Crystal; Symmetry; System; Functional; Remark; Result
zinc blende SiGe; -; Ni_{Si}, an ordered alloy, charge -2, spin 1, about C3v symmetry, nucleus: Si with 4 Ge at 2.37 to 2.41 Å, 3.84 Å from the atom with the most spin, mean of 3 alike; PBEsol on HSE06 geometries; not a gapped ground state in this method; Voronoi spin population of the atom 0.029 electrons
monoclinic HfO2; P21/c; Sn on Hf's site next to Ta on Hf's site, net spin 1 μB at charge -2 and 2 μB at charge -3; HISS; the pair isn't bound at some charges; "configuration-coordinate difference ΔQ between the q = -2 and q = -3 equilibrium geometries 1.61 amu^½ Å; maximum displacement of any atom between the q = -2 and q = -3 geometries 0.09 Å"
beta-Si3N4; -; nearest-neighbor O_{i}–Hf_{Si} pair, spin magnetic moments of 0 and 1 μB in charge states 0 and -1, respectively; DFT-r2SCAN; "a lower electronic state was found; one charge is never the lowest (negative U); such energies were too low in their lab check"; "Eem for electron capture at q = 0 (vertical, if radiative) 0.09 eV; E_abs for hole photoemission to the valence band from q = 0 (vertical) 4.90 eV"
aqueous cleavage of the Ge-Si bond of Ge(OH)2-Si on an edge of a ten-atom cage cut from silicon and capped with H, as on a (100) face, with Si elsewhere (a cluster model of SiGe) by F⁻; -; 1 M etchant, 3 more waters treated explicitly, associative channel; LC-ωPBE-D3(BJ)/SMD//B3LYP-D4; "this method missed its lab check; no saddle was found, so a constrained structure stands in for it"; G(TS2) − G(separated reactants) for the Ge–Si bond-breaking step at 25 °C 122.1 kJ mol⁻¹
(101) surface of α-cristobalite SiO2 with 4.9 Q³ silanols/nm²; -; "band of the antisymmetric Si-O stretch of O bonded to C and Si (mixed with the O-C stretch of CH3 bonded to O; 2 modes per cell) at the reacting site after the step O-H* + Si(nPr)(OMe)3 → O-Si(OMe)3* + C3H8, supercell cross-section 1.6 nm²"; DFT-PBEsol; "not checked against measurements; the product may have lower forms; rough, from few k-points"; in-plane IR intensity per cell (x + y) 160 km/mol
amorphous In-Zn-O with In:Zn = 1:5; -; "Zn atom (bonded to 4 O; 2.23 Å from the defect) at interstitial H (charge +1; as a hydroxyl; nearest metals Zn at 2.2 Å, Zn at 2.4 Å, Zn at 2.6 Å, Zn at 2.7 Å and In at 2.8 Å)"; DFT-r2SCAN; "such values missed their lab check; a learned potential made the glass"; "nuclear quadrupole coupling constant C_Q of ⁶⁷Zn -12.8 MHz; EFG asymmetry parameter η 0.84"
O-covered Ir(111) at a coverage of 11.8 O atoms/nm², starting from the clean surface; -; reaction 1/2 O2(g) → O(surface), 0.76 nm^2 surface supercell; rev-vdW-DF2//r2SCAN+rVV10; "r2SCAN+rVV10 missed its lab check; a rebuilt layer, which a real surface needn't reach"; "mean differential reaction energy over the range from zero to this coverage -1.44 eV; mean reaction energy between 7.9 nm⁻² and this coverage -0.89 eV"
isolated Cr atom on F–Si(111) with one F bonded to every outermost Si atom; -; -; DFT-PBEsol; "the same calculation in r2SCAN+rVV10 missed its lab check on barriers; an idealized termination"; minimum activation energy for surface diffusion by hopping 0.103 eV
bare (10-10) surface of wurtzite ZnO; -; recoil ejection of O from the surface, velocity given to the outermost O atom at 50° from the outward normal, random unshadowed azimuth, O-Zn bonds to the surface: 3, 1.34 nm² cell, T = 0 K; r2SCAN molecular dynamics; "not checked against measurements; may be off, as the trajectory didn't conserve energy well; a weaker kick sends it skimming sideways, and might free it in the end; from the kinematics of one elastic head-on hit from behind, so not a sputtering threshold"; "E_min for He ions to deliver the threshold recoil 14.7 eV; E_min for Ne ions to deliver the threshold recoil 9.54 eV; E_min for Ar ions to deliver the threshold recoil 11.5 eV; E_min for Kr ions to deliver the threshold recoil 17.5 eV; E_min for Xe ions to deliver the threshold recoil 24.3 eV; lowest primary electron energy able to impart the threshold recoil 64.6 keV"
hafnium zirconium oxide (HfZrO4); #7; Co_{Hf}, polar orthorhombic phase, Hf and Zr in alternate (001) planes, charge +1, spin 1, about C1 symmetry, nucleus: O with 1 Co at 1.94 Å, 1 Hf at 2.07 Å and 1 Zr at 2.20 Å, 1.94 Å from the atom with the most spin; DFT-HSE06; "a lower, rearranged state exists; the ground state is unsure"; p contribution to the site's PAW-sphere spin magnetisation 0.022 electrons
bare (0001) surface of α-Al2O3; -; "surface Al atom (bonded to 3 O, and to P of the adsorbate; 0.2 Å above the adsorbate-free surface's top heavy atom) beside intact adsorbed PCl3, coverage 0.73 × 10¹⁴ cm⁻²"; PBEsol ΔSCF on r2SCAN+rVV10 geometries; "its lab check passed, but had no case like this; its calibration, in a metal, may not carry over; at best metastable, as a reacted form is lower"; binding energy Eb of the aluminum 2p3/2 level with respect to the vacuum level of the surface without adsorbates (calibrated to one measured line) 78.33 eV
missing O atom with added H near the Al2O3-on-As-terminated-GaAs(001) interface; -; 1.8 Å into amorphous Al2O3 from interface 1, the upper As-terminated GaAs(001) face against Al2O3; DFT-HSE06; "one site in one model; its depth differs with its charge"; "net spin moment of the cell at charge 0 1 Bohr magnetons; shortest bond length of the H atom, to Al, charge state 0 1.833 Å; partial charge of the hydrogen atom from intrinsic atomic orbitals, charge state 0 -0.23 e; Hirshfeld spin population of the most spin-polarized atom, Al, charge state 0 0.27 Bohr magnetons"